Calculated properties

amorphous indium gallium zinc oxide with an atomic ratio of In:Ga:Zn = 2:1:3, O atom (bonded to 1 In and 3 Zn; 3.80 Å from the defect) at interstitial H (charge -1; as a hydroxyl; nearest metals Ga at 2.3 Å, Zn at 2.6 Å, Ga at 2.6 Å, In at 2.8 Å and In at 2.8 Å) | LAK on r2SCAN geometries (remark: such values missed their lab check; a learned potential made the glass; metals trap two of the electrons, and in HSE06 such forms are almost never as stable as charge +1; includes a lasting rearrangement of the glass; the sign means little, as η is near 1) | quadrupole coupling C_Q of ¹⁷O 1.88 MHz
amorphous indium gallium zinc oxide with an atomic ratio of In:Ga:Zn = 10:1:1, O atom (bonded to 4 In; 3.33 Å from the defect) at an O vacancy holding two H (charge +2; as one H on metal and a hydroxyl; the missing O was bonded to 3 In and 1 Ga; nearest metals Ga at 1.8 Å, In at 2.2 Å, In at 2.5 Å, In at 2.8 Å and In at 3.6 Å) | LAK on r2SCAN geometries (remark: such values missed their lab check; a learned potential made the glass; includes a lasting rearrangement of the glass; the sign means little, as η is near 1) | quadrupole coupling C_Q of ¹⁷O -1.44 MHz
amorphous indium gallium zinc oxide with an atomic ratio of In:Ga:Zn = 2:3:1, O atom (bonded to 2 In and 1 Ga; 3.23 Å from the defect) at an O vacancy (charge 0; the missing O was bonded to 3 In; nearest metals In at 1.8 Å, In at 2.0 Å, In at 2.5 Å, Zn at 3.4 Å and Ga at 3.5 Å) | DFT (r2SCAN) (remark: such values missed their lab check; a learned potential made the glass) | quadrupole coupling C_Q of ¹⁷O 5.23 MHz | field-gradient asymmetry η 0.38
amorphous indium gallium zinc oxide with an atomic ratio of In:Ga:Zn = 2:1:2, O atom (bonded to 1 In, 1 Ga and 1 Zn; 3.60 Å from the defect) at an O vacancy (charge +2; the missing O was bonded to 2 In and 1 Ga; nearest metals Ga at 2.0 Å, In at 2.4 Å, In at 2.4 Å, Zn at 3.1 Å and Ga at 3.3 Å) | LAK on r2SCAN geometries (remark: such values missed their lab check; a learned potential made the glass) | quadrupole coupling C_Q of ¹⁷O 5.32 MHz
gallium zinc oxide (amorphous, 1 Ga per 1 Zn), O atom (bonded to 1 Ga and 2 Zn; to 2 Ga and 1 Zn without the defect; 3.01 Å from the defect) at interstitial H (charge -1; as a hydroxyl; nearest metals Zn at 2.4 Å, Zn at 2.4 Å, Zn at 2.5 Å, Zn at 2.6 Å and Ga at 2.7 Å) | HSE06 on r2SCAN geometries (remark: such values missed their lab check; a learned potential made the glass; metals trap two of the electrons; includes a lasting rearrangement of the glass) | quadrupole coupling C_Q of ¹⁷O -3.19 MHz
amorphous In-Ga-Zn oxide (In:Ga:Zn = 2:1:1), O atom (bonded to 3 In and 1 Zn at 2.02 to 2.31 Å), defect-free, quenched sample 8 | r2SCAN with semicore states (remark: such values missed their lab check; a learned potential made the glass) | quadrupole coupling C_Q of ¹⁷O 2.33 MHz
gallium zinc oxide (amorphous, 1 Ga per 5 Zn), O atom (bonded to 4 Zn at 1.81 to 2.41 Å), defect-free, melt-quenched sample 7 | LAK on r2SCAN geometries (remark: such values missed their lab check; a learned potential made the glass) | quadrupole coupling C_Q of ¹⁷O 3.48 MHz
indium zinc oxide (amorphous, 2 In per 1 Zn), O atom (neighbours In at 2.16 Å (which has 4 O), In at 2.18 Å (5 O), In at 2.21 Å (6 O), In at 2.21 Å (6 O); 2.53 Å from the defect) at an O vacancy holding one H (charge -1; as H on metal; the missing O was bonded to 3 In; nearest metals In at 1.7 Å, In at 2.3 Å, In at 2.5 Å, In at 3.0 Å and In at 3.0 Å) | HSE06 on r2SCAN geometries (remark: such values missed their lab check; a learned potential made the glass; the structure isn't a minimum in HSE06; it may ionize in a larger cell; metals trap two of the electrons, and in HSE06 such forms are almost never as stable as charge +1) | quadrupole coupling C_Q of ¹⁷O 1.68 MHz | field-gradient asymmetry η 0.42
gallium zinc oxide (amorphous, 5 Ga per 1 Zn), O atom (bonded to 3 Ga; 3.50 Å from the defect) at interstitial H (charge -1; as a hydroxyl; nearest metals Ga at 2.4 Å, Ga at 2.5 Å, Ga at 2.9 Å, Ga at 3.0 Å and Ga at 3.2 Å) | LAK on r2SCAN geometries (remark: such values missed their lab check; a learned potential made the glass; metals trap two of the electrons; includes a lasting rearrangement of the glass) | quadrupole coupling C_Q of ¹⁷O 5.98 MHz
amorphous In-Ga oxide (In:Ga = 1:5), O atom (bonded to 3 Ga; 3.87 Å from the defect) at an O vacancy holding one H (charge -1; as H on metal; the missing O was bonded to 3 Ga; nearest metals Ga at 2.0 Å, Ga at 2.2 Å, Ga at 2.2 Å, Ga at 3.4 Å and In at 3.5 Å) | HSE06 on r2SCAN geometries (remark: such values missed their lab check; a learned potential made the glass; it may ionize in a larger cell; metals trap two of the electrons, and in HSE06 such forms are almost never as stable as charge +1) | quadrupole coupling C_Q of ¹⁷O 6.10 MHz
amorphous indium gallium zinc oxide with an atomic ratio of In:Ga:Zn = 3:1:1, O atom (bonded to 2 In and 2 Zn; 2.36 Å from the defect) at an O vacancy with one H 2.7 Å away (charge -1; as H on metal; the missing O was bonded to 4 In; the metals nearest to the vacant site are In at 1.9 Å, In at 2.3 Å, In at 2.6 Å, In at 2.7 Å and In at 2.8 Å) | HSE06 on r2SCAN geometries (remark: such values missed their lab check; a learned potential made the glass; it may ionize in a larger cell; metals trap two of the electrons, and in HSE06 such forms are almost never as stable as charge +1; the sign means little, as η is near 1) | quadrupole coupling C_Q of ¹⁷O 2.12 MHz
Ga<sub>2</sub>O<sub>3</sub> with an amorphous structure, O atom (bonded to 3 Ga at 1.80 to 1.96 Å), defect-free, melt-quenched sample 8 | LAK on r2SCAN geometries (remark: such values missed their lab check; a learned potential made the glass) | quadrupole coupling C_Q of ¹⁷O 4.84 MHz
amorphous indium gallium zinc oxide with an atomic ratio of In:Ga:Zn = 5:1:3, O atom (bonded to 2 In and 2 Zn; 3.44 Å from the defect) at an O vacancy holding two H (charge 0; as two H on metals; the missing O was bonded to 2 In and 2 Zn; nearest metals In at 2.1 Å, Zn at 2.3 Å, In at 2.4 Å, Zn at 2.6 Å and Zn at 3.7 Å) | DFT (r2SCAN) (remark: such values missed their lab check; a learned potential made the glass) | quadrupole coupling C_Q of ¹⁷O -1.22 MHz | field-gradient asymmetry η 0.07
indium gallium oxide (amorphous, 2 In per 1 Ga), O atom (bonded to 1 In and 2 Ga; 2.75 Å from the defect) at an O vacancy (charge 0; the missing O was bonded to 1 In and 2 Ga; nearest metals In at 1.5 Å, Ga at 1.9 Å, In at 3.2 Å, Ga at 3.2 Å and Ga at 3.4 Å) | HSE06 on r2SCAN geometries (remark: such values missed their lab check; a learned potential made the glass; includes a lasting rearrangement of the glass; the sign means little, as η is near 1) | quadrupole coupling C_Q of ¹⁷O -4.59 MHz
In<sub>2</sub>O<sub>3</sub> with an amorphous structure, O atom (bonded to 3 In; 3.09 Å from the defect) at an O vacancy with one H 2.8 Å away (charge -1; as H on metal; the missing O was bonded to 4 In; the metals nearest to the vacant site are In at 1.8 Å, In at 2.1 Å, In at 2.1 Å, In at 2.6 Å and In at 3.7 Å) | DFT (r2SCAN) (remark: such values missed their lab check; a learned potential made the glass; it may ionize in a larger cell; metals trap two of the electrons, and in HSE06 such forms are almost never as stable as charge +1) | quadrupole coupling C_Q of ¹⁷O 4.01 MHz | field-gradient asymmetry η 0.87
amorphous indium gallium zinc oxide with an atomic ratio of In:Ga:Zn = 1:4:1, O atom (bonded to 3 Ga; 3.75 Å from the defect) at an O vacancy holding one H (charge +1; as H on metal; the missing O was bonded to 2 Ga; nearest metals Ga at 1.8 Å, Ga at 2.4 Å, Zn at 2.7 Å, Ga at 2.9 Å and Zn at 3.0 Å) | HSE06 on r2SCAN geometries (remark: such values missed their lab check; a learned potential made the glass) | quadrupole coupling C_Q of ¹⁷O 5.31 MHz
indium gallium oxide (amorphous, 1 In per 2 Ga), O atom (bonded to 2 In and 2 Ga; 3.93 Å from the defect) at interstitial H (charge +1; as a hydroxyl; nearest metals Ga at 2.5 Å, Ga at 2.6 Å, Ga at 2.8 Å, Ga at 2.9 Å and In at 3.1 Å) | HSE06 on r2SCAN geometries (remark: such values missed their lab check; a learned potential made the glass; includes a lasting rearrangement of the glass) | quadrupole coupling C_Q of ¹⁷O -2.08 MHz
indium zinc oxide (amorphous, 5 In per 1 Zn), O atom (bonded to 3 In and 1 Zn; 3.48 Å from the defect) at interstitial H (charge +1; as a hydroxyl; nearest metals Zn at 2.5 Å, In at 2.6 Å, In at 2.6 Å, In at 3.0 Å and Zn at 3.2 Å) | LAK on r2SCAN geometries (remark: such values missed their lab check; a learned potential made the glass) | quadrupole coupling C_Q of ¹⁷O 1.72 MHz
indium zinc oxide (amorphous, 1 In per 1 Zn), O atom (bonded to 4 In; 3.13 Å from the defect) at an O vacancy (charge 0; the missing O was bonded to 4 In; nearest metals In at 1.4 Å, In at 2.0 Å, In at 2.4 Å, In at 2.5 Å and Zn at 3.3 Å) | LAK on r2SCAN geometries (remark: such values missed their lab check; a learned potential made the glass) | quadrupole coupling C_Q of ¹⁷O -0.91 MHz
amorphous indium gallium zinc oxide with an atomic ratio of In:Ga:Zn = 1:1:2, O atom (bonded to 3 In and 1 Ga at 1.89 to 2.39 Å), defect-free, melt-quenched sample 7 | r2SCAN with semicore states (remark: such values missed their lab check; a learned potential made the glass) | quadrupole coupling C_Q of ¹⁷O 2.12 MHz
amorphous indium gallium zinc oxide with an atomic ratio of In:Ga:Zn = 3:2:1, O atom (bonded to 2 In, 1 Ga and 1 Zn; 3.35 Å from the defect) at interstitial H (charge +1; as a hydroxyl; nearest metals In at 2.4 Å, In at 2.6 Å, Ga at 3.0 Å, In at 3.1 Å and In at 3.3 Å) | DFT (r2SCAN) (remark: such values missed their lab check; a learned potential made the glass) | quadrupole coupling C_Q of ¹⁷O -2.97 MHz | field-gradient asymmetry η 0.51
indium gallium oxide (amorphous, 1 In per 1 Ga), O atom (bonded to 1 In and 2 Ga at 1.83 to 2.24 Å) (the higher in coupling of 2 such), defect-free, melt-quenched sample 7 | LAK on r2SCAN geometries (remark: such values missed their lab check; a learned potential made the glass) | quadrupole coupling C_Q of ¹⁷O 4.99 MHz
amorphous In-Ga-Zn oxide (In:Ga:Zn = 1:2:1), O atom (bonded to 2 In, 1 Ga and 1 Zn; 3.73 Å from the defect) at interstitial H (charge -1; as a hydroxyl; nearest metals Ga at 2.3 Å, Ga at 2.3 Å, Zn at 2.8 Å, Zn at 3.0 Å and In at 3.0 Å) | DFT (r2SCAN) (remark: such values missed their lab check; a learned potential made the glass; metals trap two of the electrons, and in HSE06 such forms are almost never as stable as charge +1; includes a lasting rearrangement of the glass) | quadrupole coupling C_Q of ¹⁷O -3.37 MHz | field-gradient asymmetry η 0.71
amorphous In-Ga oxide (In:Ga = 3:1), O atom (bonded to 3 In; to 4 In without the defect; 2.14 Å from the defect) at interstitial H (charge -1; as a hydroxyl; nearest metals In at 2.5 Å, In at 2.5 Å, In at 2.8 Å, In at 3.0 Å and In at 3.3 Å) | LAK on r2SCAN geometries (remark: such values missed their lab check; a learned potential made the glass; it may ionize in a larger cell; metals trap two of the electrons, and in HSE06 such forms are almost never as stable as charge +1; includes a lasting rearrangement of the glass) | quadrupole coupling C_Q of ¹⁷O 3.60 MHz
gallium zinc oxide (amorphous, 2 Ga per 1 Zn), O atom (bonded to 3 Ga; 2.65 Å from the defect) at an O vacancy holding two H (charge +2; as one H on metal and a hydroxyl; the missing O was bonded to 2 Ga and 1 Zn; nearest metals Zn at 1.7 Å, Ga at 1.8 Å, Ga at 3.1 Å, Ga at 3.3 Å and Ga at 3.3 Å) | LAK on r2SCAN geometries (remark: such values missed their lab check; a learned potential made the glass; includes a lasting rearrangement of the glass) | quadrupole coupling C_Q of ¹⁷O 5.03 MHz
InGaZnO<sub>4</sub> with an amorphous structure, O atom (bonded to 3 Ga; 2.99 Å from the defect) at an O vacancy with one H 4.2 Å away (charge -1; as H on metal; the missing O was bonded to 2 In, 1 Ga and 1 Zn; the metals nearest to the vacant site are In at 1.6 Å, In at 2.0 Å, Zn at 2.2 Å, Ga at 3.3 Å and Ga at 3.4 Å) | DFT (r2SCAN) (remark: such values missed their lab check; a learned potential made the glass; metals trap two of the electrons, and in HSE06 such forms are almost never as stable as charge +1) | quadrupole coupling C_Q of ¹⁷O 5.78 MHz | field-gradient asymmetry η 0.33
amorphous indium gallium zinc oxide with an atomic ratio of In:Ga:Zn = 1:3:6, O atom (bonded to 1 Ga and 3 Zn; 3.35 Å from the defect) at an O vacancy holding one H (charge +1; as H on metal; the missing O was bonded to 1 Ga and 3 Zn; nearest metals Zn at 1.8 Å, Zn at 1.8 Å, Zn at 2.7 Å, Zn at 2.9 Å and Ga at 2.9 Å) | HSE06 on r2SCAN geometries (remark: such values missed their lab check; a learned potential made the glass; includes a lasting rearrangement of the glass; the sign means little, as η is near 1) | quadrupole coupling C_Q of ¹⁷O -2.38 MHz
amorphous indium gallium zinc oxide with an atomic ratio of In:Ga:Zn = 4:1:1, O atom (bonded to 2 In and 2 Zn at 1.96 to 2.24 Å), defect-free, melt-quenched sample 6 | LAK on r2SCAN geometries (remark: such values missed their lab check; a learned potential made the glass) | quadrupole coupling C_Q of ¹⁷O -0.87 MHz
indium zinc oxide (amorphous, 1 In per 3 Zn), O atom (bonded to 1 In and 3 Zn; 2.69 Å from the defect) at interstitial H (charge -1; as H on metal; nearest metals Zn at 1.6 Å, Zn at 1.7 Å, Zn at 2.0 Å, Zn at 2.6 Å and Zn at 3.4 Å) | HSE06 on r2SCAN geometries (remark: such values missed their lab check; a learned potential made the glass; usually not the lowest form at this charge) | quadrupole coupling C_Q of ¹⁷O -2.28 MHz